Formula & Symmetry & Method & Remark & Top optical phonon [cm⁻¹] \\
\hline
BaSrAgBi & F-43m & GGA-PBEsol & without LO-TO splitting & 100 \\